First-principles data

optPBE-vdW predicts that hexagonal SnSc2MgO6 (space group P-6m2, #187) has a hole mass (harmonic mean over directions) of 1.236 m_e. PET-OMat-S (machine-learned potential) predicts that tetragonal NiPdPt2Mn2 (space group P4mm, #99) has a lowest optical phonon at the zone centre (negative if imaginary) of 63.26 cm⁻¹.